First-principles data

Crystal & System & Method & Remark & Initial-state ΔBE(Zn 1s) vs. the Zn mean in the defect-free film [eV] & Initial-state ΔBE(Zn 1s) vs. the same atom without the defect [eV] \\
\hline
a-InGaZnO4 model prepared by cooling at 3 K/ps & Zn atom (bonded to 4 O; 3.44 Å from the defect) at an O vacancy (charge 0; the missing O was bonded to 1 In, 1 Ga and 1 Zn; nearest metals Ga at 1.5 Å, Zn at 1.8 Å, In at 1.8 Å, In at 3.4 Å and Zn at 3.4 Å) & DFT-r2SCAN & not checked against measurements; a learned potential made the glass; with the core hole its sign may differ & -0.07 & 0.17 \\